First-principles data

Within PBE0-D3(BJ)//ωB97X-D3(BJ), the reactant complex of the gas-phase oxidative addition NbCp(CO)3 + HI → NbHCpI(CO)3 (singlet state) (remark: not checked against measurements) is found to have an enthalpy change from the free reactants at 298 K of -83.7 kJ mol⁻¹.
Within r²SCAN-D4//ωB97X-D3(BJ), an intermediate of the gas-phase ligand exchange Pt(CH3)2(cod) + SiH(CH3)3 → PtH(CH3)(cod) + Si(CH3)4 (singlet, whose only reacting bonds are the old Pt-C and the new Pt-H; cod: 1,5-cyclooctadiene) (remark: not checked against measurements) is found to have an enthalpy change from the free reactants at 298 K of 12.6 kJ mol⁻¹.
the initial complex formed between Ni(NH2)Cl and NH3 in the gas phase before protolytic cleavage to Ni(NH2)2 and HCl (triplet state) was studied in PW6B95-D3(BJ)//ωB97X-D3(BJ) (remark: not checked against measurements), where its enthalpy change from the free reactants at 298 K equals -93.5 kJ mol⁻¹.
Within PW6B95-D3(BJ)//ωB97X-D3(BJ), the complex of MoO(C2H5)F3 with Al(C2H5)2F formed when MoOF4 and Al(C2H5)3 exchange ligands in the gas phase (singlet state) (remark: not checked against measurements) is found to have an enthalpy change from the free reactants at 298 K of -216.8 kJ mol⁻¹.
Within PBE0-D3(BJ)//ωB97X-D3(BJ), the reactant complex of the gas-phase protolysis Ta(CH3)3Cl2 + PH3 → Ta(CH3)3(PH2)Cl + HCl (singlet) (remark: not checked against measurements) is found to have an enthalpy change from the free reactants at 298 K of -9.1 kJ mol⁻¹.
Within PW6B95-D3(BJ)//ωB97X-D3(BJ), the reactant complex of the gas-phase ligand exchange HfHI3 + BH3 → HfH2I2 + BH2I (singlet) (remark: not checked against measurements) is found to have an enthalpy change from the free reactants at 298 K of -232.3 kJ mol⁻¹.
Within ωB97M-V//ωB97X-D3(BJ), a gas-phase ligand-exchange intermediate (reactants GaF3 + SnCl4, products GaClF2 + SnCl3F) (in the singlet state, with the new bonds and those yet to be cleaved) (remark: not checked against measurements) is found to have an enthalpy change from the free reactants at 298 K of -75.5 kJ mol⁻¹.
the complex of Si(CH3)3(OCH3) with Al(CH3O)(CH3)2 formed when Si(CH3)2(OCH3)2 and Al(CH3)3 exchange ligands in the gas phase (singlet state) was studied in r²SCAN-D4//ωB97X-D3(BJ) (remark: not checked against measurements), where its enthalpy change from the free reactants at 298 K equals -117.1 kJ mol⁻¹.
the initial complex formed between In(CH3)(OH)2 and H2O in the gas phase before protolytic cleavage to In(OH)3 and CH4 (singlet state) was studied in PBE0-D3(BJ)//ωB97X-D3(BJ) (remark: not checked against measurements), where its enthalpy change from the free reactants at 298 K equals -59.2 kJ mol⁻¹.
the reactant complex of the gas-phase protolysis MoH2(EtCp)2 + HI → MoH(EtCp)2I + H2 (singlet state) was studied in ωB97M-V//ωB97X-D3(BJ) (remark: not checked against measurements), where its enthalpy change from the free reactants at 298 K equals -29.3 kJ mol⁻¹.
Within PBE0-D3(BJ)//ωB97X-D3(BJ), the initial complex formed between CoCl2 and HCOOH in the gas phase before protolytic cleavage to Co(HCOO)Cl and HCl (spin multiplicity 4) (remark: not checked against measurements) is found to have an enthalpy change from the free reactants at 298 K of -104.4 kJ mol⁻¹.
Within ωB97M-V//ωB97X-D3(BJ), the reactant complex of the gas-phase ligand exchange IrH(CO)4 + Zn(C2H5)2 → Ir(C2H5)(CO)4 + ZnH(C2H5) (singlet) (remark: not checked against measurements) is found to have an enthalpy change from the free reactants at 298 K of -18.2 kJ mol⁻¹.
Within PBE0-D3(BJ)//ωB97X-D3(BJ), the IrCl(CO)2···CH3OH precursor complex on the gas-phase oxidative-addition pathway to IrH(CH3O)Cl(CO)2 (singlet state) (remark: not checked against measurements) is found to have an enthalpy change from the free reactants at 298 K of -115.1 kJ mol⁻¹.
the reactant complex of the gas-phase ligand exchange AlH2F + BH3 → AlH3 + BH2F (singlet) was studied in PBE0-D3(BJ)//ωB97X-D3(BJ) (remark: not checked against measurements), where its enthalpy change from the free reactants at 298 K equals -176.8 kJ mol⁻¹.
Within r²SCAN-D4//ωB97X-D3(BJ), the reactant complex of the gas-phase abstraction Sc(Me-amd)3 + CH3 → Sc(CH3NC(CH3)NCH2)(Me-amd)2 + CH4 (doublet; Me-amd: N,N'-dimethylacetamidinate) (remark: not checked against measurements) is found to have an enthalpy change from the free reactants at 298 K of -8.2 kJ mol⁻¹.
Within PBE0-D3(BJ)//ωB97X-D3(BJ), the product complex of the gas-phase protolysis Cu(dmap)2 + HI → Cu(dmap)I + Hdmap (doublet; Hdmap: 1-dimethylamino-2-propanol, dmap: 1-dimethylamino-2-propoxide) (remark: not checked against measurements) is found to have an enthalpy change from the free reactants at 298 K of -142.1 kJ mol⁻¹.
Within ωB97M-V//ωB97X-D3(BJ), the reactant complex of the gas-phase protolysis AlH(CH3)2 + CH3SH → Al(CH3S)(CH3)2 + H2 (singlet) (remark: not checked against measurements) is found to have an enthalpy change from the free reactants at 298 K of -60.2 kJ mol⁻¹.
Within PW6B95-D3(BJ)//ωB97X-D3(BJ), the product complex of the gas-phase protolysis NbCp(CO)4 + HCl → NbCl(CO)4 + CpH (singlet state) (remark: not checked against measurements) is found to have an enthalpy change from the free reactants at 298 K of 75.0 kJ mol⁻¹.
Within ωB97M-V//ωB97X-D3(BJ), the prereaction complex for the ligand exchange GaH2(CH3)(g) + BH3(g) → GaH3(g) + BH2CH3(g) (singlet state) (remark: not checked against measurements) is found to have an enthalpy change from the free reactants at 298 K of -141.9 kJ mol⁻¹.
the reactant complex of the gas-phase protolysis InCl3 + HBr → InBrCl2 + HCl (singlet) was studied in ωB97M-V//ωB97X-D3(BJ) (remark: not checked against measurements), where its enthalpy change from the free reactants at 298 K equals -33.0 kJ mol⁻¹.
the precursor complex for gas-phase protolysis, MoOF4 + (CH3)2NNH2 → MoO(CH3N(CH3)NH)F3 + HF (singlet state) was studied in r²SCAN-D4//ωB97X-D3(BJ) (remark: not checked against measurements), where its enthalpy change from the free reactants at 298 K equals -94.7 kJ mol⁻¹.
Within PBE0-D3(BJ)//ωB97X-D3(BJ), the product complex of the gas-phase ligand exchange Pt(MeCp)(CH3)3 + SiH(CH3)3 → PtH(MeCp)(CH3)2 + Si(CH3)4 (singlet state) (remark: not checked against measurements) is found to have an enthalpy change from the free reactants at 298 K of -76.8 kJ mol⁻¹.
Within PBE0-D3(BJ)//ωB97X-D3(BJ), the reactant complex of the gas-phase reaction Ru(dmbd)(CO)2 + Si(CH3)(OSiH3)3 → Ru(Si(OSiH3)3)(dmbd)(CH3)(CO)2 (singlet; second reactant: a molecular model of a methyl; surface modeled: a low-k organosilicate; dmbd: 2,3-dimethylbutadiene) (remark: not checked against measurements) is found to have an enthalpy change from the free reactants at 298 K of -129.9 kJ mol⁻¹.
the initial complex formed between MoOCl4 and PH3 in the gas phase before protolytic cleavage to MoO(PH2)Cl3 and HCl (singlet state) was studied in ωB97M-V//ωB97X-D3(BJ) (remark: not checked against measurements), where its enthalpy change from the free reactants at 298 K equals -34.0 kJ mol⁻¹.